First-principles data

According to DD-r2SCAN, B on Be's site next to B on Be's site in wurtzite BeO (P63mc) (in its lowest form at each charge) (remark: not checked against measurements) has a charge-state transition level (0/-1) referenced to the VBM of 8.83 eV, a rate of change with pressure of E$_{T}$ − E$_{V}$ for the (0/-1) level of 37 meV/GPa and a ∂(E$_{CBM}$ − ε(0/-1))/∂P of 14 meV/GPa.
According to r2SCAN+rVV10 on r2SCAN geometries, Sn_i in amorphous HfO$_{2}$ (averaged over cells with only the lowest-energy site of each counted) (remark: not checked against measurements; a learned potential made the glass; an electronic state is unsure) has a charge-state transition level (+2/+1) referenced to the VBM of 3.08 eV and a charge-state transition level (+1/0) referenced to the VBM of 3.10 eV.
According to DD-r2SCAN, C on O's site in α-Al2O3 (R-3c) (net spin 1 μB at charge +3 and 0 μB at charge +2) (remark: it has rearranged away from the named sites) has a charge-state transition level (+3/+2) referenced to the VBM of 3.48 eV and a charge-state transition level (+3/+2) under the CBM of 6.67 eV.
According to r2SCAN with HSE06 band edges, a silver atom occupying an aluminum lattice site in YAG (Y$_{3}$Al$_{5}$O$_{12}$) (site 16a, first coordination shell 6 × O, average site–O distance 1.92 Å) (remark: less sure for a partly filled d or f shell; the host's gap may be too narrow) has a charge-state transition level (+2/+1) referenced to the VBM of 1.06 eV, a charge-state transition level (+2/+1) under the CBM of 5.19 eV, a charge-state transition level (+1/0) referenced to the VBM of 1.64 eV, a charge-state transition level (+1/0) under the CBM of 4.61 eV, a charge-state transition level (0/-1) referenced to the VBM of 2.92 eV and a charge-state transition level (0/-1) under the CBM of 3.33 eV.
According to DD-r2SCAN, the complex formed by an iron atom occupying a gallium lattice site and a nitrogen vacancy defect in wurtzite GaN (P6$_{3}$mc) (M$_{tot}$ = 4 μ_B at q = 0, M$_{tot}$ = 3 μ_B at q = -1) has a charge-state transition level (0/-1) referenced to the VBM of 2.84 eV and a charge-state transition level (0/-1) under the CBM of 0.85 eV.
At the HISS level, Sn on Hf's site next to Ta on Hf's site in monoclinic HfO2 (P21/c) (net spin 1 μB at charge 0 and 0 μB at charge -1) (remark: one charge is never the lowest (negative U); this method missed its lab check) shows a charge-state transition level (0/-1) referenced to the VBM of 4.75 eV and a charge-state transition level (0/-1) under the CBM of 1.83 eV.
According to G₀W₀@r2SCAN + r2SCAN relaxation energies, the platinum interstitial in zinc-blende ZnS (remark: a lower state may be missing; spin-orbit coupling matters here, and is left out; less sure for a partly filled d or f shell; the host's gap may be too narrow; not converged with the cell's size; not checked against measurements) has a charge-state transition level (+2/+1) referenced to the VBM of 0.53 eV and a charge-state transition level (+1/0) referenced to the VBM of 1.08 eV.
At the HSE06 hybrid DFT level, the complex formed by a magnesium atom occupying a zinc lattice site and a nitrogen atom occupying an oxygen lattice site in InGaZnO$_{4}$ (P2/m) (cation-ordered structure, O site coordinated by 2 Ga + 2 Zn, average distance 2.03 Å, total magnetic moment 1 μB for q = +2 and 0 μB for q = +1, metastable configuration for q = +2) (remark: one charge is never the lowest (negative U); the pair isn't bound at some charges) shows a charge-state transition level (+2/+1) referenced to the VBM of 1.02 eV and a charge-state transition level (+2/+1) under the CBM of 2.00 eV.
At the DD-r2SCAN level, the complex formed by a titanium atom occupying a silicon lattice site and a silicon vacancy defect in 4H-SiC (P6$_{3}$mc) (lowest formation energy configuration for each q) (remark: not checked against measurements) shows a charge-state transition level (-2/-3) referenced to the VBM of 2.88 eV, a rate of change with pressure of E$_{T}$ − E$_{V}$ for the (-2/-3) level of 4 meV/GPa and a ∂(E$_{CBM}$ − ε(-2/-3))/∂P of -1 meV/GPa.
At the r2SCAN+rVV10 with HSE06 band edges level, the cobalt interstitial in monoclinic As$_{2}$Te$_{3}$ (remark: a lower state may be missing; spin-orbit coupling matters here, and is left out; less sure for a partly filled d or f shell; a charge may not be stable; this method missed its lab check) shows a charge-state transition level (+3/+2) referenced to the VBM of 0.11 eV and a charge-state transition level (+3/+2) under the CBM of 0.65 eV.
At the HSE06 hybrid DFT level, Nb on Ga's site in zinc-blende GaP (F-43m) (remark: less sure for a partly filled d or f shell) shows a charge-state transition level (+1/0) referenced to the VBM of 0.52 eV, a charge-state transition level (+1/0) under the CBM of 1.74 eV, a charge-state transition level (0/-1) referenced to the VBM of 2.10 eV and a charge-state transition level (0/-1) under the CBM of 0.16 eV.
According to rev-vdW-DF2, S-for-Se substitution in suspended single-layer GeSe with puckered (phosphorene-like) structure (remark: the same atoms are lower as another defect; an unsure charge correction; its spin or shape changed in this method; such values missed their lab check) has a charge-state transition level (0/-2) referenced to the VBM of 1.85 eV, a charge-state transition level (0/-2) under the CBM of -0.66 eV and a (0/-2) transition level referenced to vacuum of -2.86 eV.
At the HSE06 hybrid DFT level, Pt_S in free-standing monolayer 1T-HfS$_{2}$ (remark: the same atoms are lower as another defect; no stable state was found at the charge between them; an unsure charge correction; such values missed their lab check) shows a charge-state transition level (+2/0) referenced to the VBM of 0.19 eV, a charge-state transition level (+2/0) under the CBM of 1.99 eV and a (+2/0) transition level referenced to vacuum of -6.87 eV.
According to HSE06 hybrid DFT, a calcium vacancy defect in α-CaF$_{2}$ (M$_{tot}$ = 1 μ_B at q = -1, M$_{tot}$ = 0 μ_B at q = -2) has a charge-state transition level (-1/-2) referenced to the VBM of 1.86 eV and a charge-state transition level (-1/-2) under the CBM of 7.59 eV.
According to HSE06 hybrid DFT, the complex formed by a boron atom occupying a magnesium lattice site and a titanium atom occupying a magnesium lattice site in periclase (MgO) (lowest formation energy configuration for each q) (remark: not checked against measurements) has a charge-state transition level (+3/+2) referenced to the VBM of 3.03 eV.
According to DD-r2SCAN, the complex formed by a carbon atom occupying a silicon lattice site and a titanium atom occupying a silicon lattice site in β-Si$_{3}$N$_{4}$ (total spin moment of 1 μB in the -1 charge state and 0 μB in the -2 charge state, with a metastable structure in the -2 charge state) (remark: it has rearranged away from the named sites) has a charge-state transition level (-1/-2) referenced to the VBM of 5.12 eV and a charge-state transition level (-1/-2) under the CBM of 1.83 eV.
According to dielectric-dependent range-separated hybrid r2SCAN, a neighbouring Nb_W + F_S defect pair in a free-standing 2H-WS$_{2}$ monolayer (remark: depends on the cell's size; a charge is only barely stable; such values missed their lab check) has a charge-state transition level (+1/0) referenced to the VBM of 0.06 eV, a charge-state transition level (+1/0) under the CBM of 2.86 eV and a (+1/0) transition level referenced to vacuum of -6.37 eV.
According to HSE06 hybrid DFT, a chromium atom occupying an aluminum lattice site in rhombohedral perovskite LaAlO$_{3}$ (lowest formation energy configuration for each q) (remark: not checked against measurements) has a charge-state transition level (+1/0) referenced to the VBM of 1.45 eV.
At the HISS level, the complex formed by a carbon atom occupying an oxygen lattice site and the potassium interstitial in low quartz (SiO$_{2}$) (M$_{tot}$ = 1 μ_B at q = 0, M$_{tot}$ = 0 μ_B at q = -1) (remark: this method missed its lab check) shows a charge-state transition level (0/-1) referenced to the VBM of 5.00 eV and a charge-state transition level (0/-1) under the CBM of 3.98 eV.
According to r2SCAN with HSE06 band edges, a manganese atom occupying a silicon lattice site in hafnon (HfSiO$_{4}$) (remark: less sure for a partly filled d or f shell; the host's gap may be too narrow; this method missed its lab check) has a charge-state transition level (-1/-2) referenced to the VBM of 4.76 eV and a charge-state transition level (-1/-2) under the CBM of 2.48 eV.
At the r2SCAN meta-GGA level, Pt_i in amorphous Si$_{2}$N$_{2}$O (averaged over cells with only the lowest-energy site of each counted) (remark: not checked against measurements; a learned potential made the glass; the guest binds to a flaw of the glass in some cells; inside a band) shows a charge-state transition level (+2/+1) referenced to the VBM of -0.24 eV.
At the HSE06 + a hydrogenic model with r2SCAN's band mass level, the lithium interstitial in B1 PbS (remark: a lower state may be missing; spin-orbit coupling matters here, and is left out; this method missed its lab check) shows a charge-state transition level (+1/0) referenced to the VBM of 0.80 eV and a charge-state transition level (+1/0) under the CBM of 0.00 eV.
At the DD-RSH-CAM level, Ir on Mo's site in 2H-MoSe2 (P63/mmc) (remark: spin-orbit coupling matters here, and is left out; less sure for a partly filled d or f shell; a lower state may be missing) shows a charge-state transition level (+1/0) referenced to the VBM of 0.50 eV, a charge-state transition level (+1/0) under the CBM of 0.88 eV, a charge-state transition level (0/-1) referenced to the VBM of 1.12 eV and a charge-state transition level (0/-1) under the CBM of 0.26 eV.
According to HSE06 hybrid DFT, a silver atom occupying a zirconium lattice site in ordered Hf$_{0.5}$Zr$_{0.5}$O$_{2}$ (Cmmm) (remark: less sure for a partly filled d or f shell; the host's gap may be too narrow) has a charge-state transition level (-1/-2) referenced to the VBM of 1.77 eV, a charge-state transition level (-1/-2) under the CBM of 3.59 eV, a charge-state transition level (-2/-3) referenced to the VBM of 2.59 eV and a charge-state transition level (-2/-3) under the CBM of 2.77 eV.